Simulation summary

DFT-r2SCAN run on an As vacancy near the interface of Al2O3 on cation-terminated In0.5Ga0.5As(001), 7.9 Å into the In0.5Ga0.5As from interface 1, the upper cation-terminated (001) face of In0.5Ga0.5As against Al2O3 (remark: one site in one model; one charge is only metastable; the same calculation in HSE06 missed its lab check) finished: transition level above valence band of In0.5Ga0.5As (+1/0) = 0.49 eV, transition level above valence band of In0.5Ga0.5As (+1/-1) = 0.47 eV, transition level above valence band of In0.5Ga0.5As (0/-1) = 0.45 eV, transition level above valence band of In0.5Ga0.5As (-1/-2) = 0.86 eV